Simulation summary

Crystal  Symmetry  System  Theory  Electron affinity [eV]
ordered PbS0.25Se0.25Te0.5  C2/m, monoclinic  (010) surface plane, 4.4 Å film  r²SCAN  3.28
alpha-lithium aluminium oxide  -  (11-20) surface plane, 4.2 Å film  PBE  2.77
indium gallium zinc oxide (InGaZnO4)  R3m, rhombohedral  (11-20) surface plane, 5.0 Å film  PBEsol  4.74
ordered Zr0.5Ti0.5O2  Pc, monoclinic  (010) surface plane, 14.9 Å film  PBEsol  4.18